Calculated properties

Cu3CoSc4 (P4/mmm) by DFT (r2SCAN) → bulk modulus K 96 GPa